Calculated properties

B7Ir6LaN7NaPbTe12 (#143) / DFT-HSE06 (remark: without spin-orbit coupling) / calculated VBM–CBM gap: 0.4 eV
VW (Imma) / DFT-r2SCAN / compression modulus: 254 GPa
niobium aluminum carbide (Nb4AlC2) (#63) / DFT-r2SCAN / E_surf for the lowest-energy termination of the most easily formed face in the C-rich limit: 2.17 J/m^2 / work function Φ for the most stable facet and termination at the C-rich limit: 4.27 eV
N7O4Ti9 (#164) / DFT-r2SCAN / V/N: 10 Å3/atom
iron boride (Fe4B) (#114), (212) facet / DFT-r2SCAN / specific surface energy: 2.3 J/m^2
B16HHf8 (#156) / DFT-r2SCAN / calculated VBM–CBM gap: 0.0 eV
Sn(CO3)2 (tin(IV) carbonate) (#14) / DFT-r2SCAN / mass density: 3.90 g cm⁻³ / cohesive energy: 5.45 eV/atom
Ba-La-Pd compound BaLaPd2 (#59) / DFT-r2SCAN / γ (most stable face and termination): 0.25 J/m^2 / Φ (lowest-energy face, lowest-energy termination): 1.88 eV